{"formula": "unsupported 6-cation-layer Hf0.5Zr0.5O2 (110) slab cleaved from the tetragonal P42/nmc phase", "case": "indexed on a 3.6 × 3.6 × 5.2 Å cell, Hf and Zr in alternate planes, at +3% biaxial strain, bare, held to its symmetry", "xc": "r²SCAN+rVV10", "remark": "not checked against measurements; keeps its phase only while its symmetry is held", "surface stress along the cell's 5.21 Å edge (positive if tensile) [N/m]": 3.45, "surface stress perpendicular to the cell's 5.21 Å edge (positive if tensile) [N/m]": 6.67, "magnitude of the shear surface stress along the cell's 5.21 Å edge [N/m]": 0.01}